{"compound": "PtSn₄", "space_group": "Ccce", "system": "(001) facet, 6.5 Å film", "method": "r²SCAN", "density of states within about 0.2 eV of the Fermi level [states/eV per atom]": 0.477}
{"compound": "Ru₂ZnSi", "space_group": "P4/mmm", "system": "(110) facet, 8.2 Å film", "method": "PBE", "density of states within about 0.2 eV of the Fermi level [states/eV per atom]": 1.021}
{"compound": "SnCuO₂", "space_group": "P4mm", "system": "two-dimensional (2D) nanosheet, 2 layers", "method": "PBE+D3(BJ)", "remark": "doubtful", "density of states within about 0.2 eV of the Fermi level [states/eV per atom]": 0.306}
{"compound": "RhIrO₄", "space_group": "Cmmm", "system": "(010) facet, 6.4 Å film", "method": "PBEsol", "density of states within about 0.2 eV of the Fermi level [states/eV per atom]": 0.651}
{"compound": "TaW", "space_group": "Cmmm", "system": "(100) surface, 6.4 Å film", "method": "LDA", "density of states within about 0.2 eV of the Fermi level [states/eV per atom]": 1.568}
{"compound": "Al₂Cu", "space_group": "Immm", "system": "(110) facet, 4.5 Å film", "method": "PBE", "density of states within about 0.2 eV of the Fermi level [states/eV per atom]": 0.522}
{"compound": "Nb₂VCN₂", "space_group": "I4/mmm", "method": "PBEsol", "density of states within about 0.2 eV of the Fermi level [states/eV per atom]": 0.575, "shear modulus (Hill average) [GPa]": 159.2, "Young's modulus (Hill average) [GPa]": 397.8, "elastic constant C11 [GPa]": 563.4, "elastic constant C12 [GPa]": 271.1, "elastic constant C13 [GPa]": 95.85}
{"compound": "CoNiSi₄", "space_group": "P4/mmm", "system": "(101) facet, 6.2 Å film", "method": "PBE", "remark": "doubtful", "density of states within about 0.2 eV of the Fermi level [states/eV per atom]": 0.223}